{"formula": "HfFeSi (100) surface", "sg": "Pnma", "case": "terminated by half a plane of Hf over Fe", "xc": "r2SCAN meta-GGA", "work function φ [eV]": 3.48}